Simulation summary

1. GaAlP₂ (space group P4̄m2), at 1.5 GPa: DFT-LDA volume per atom 19.5 Å^3/atom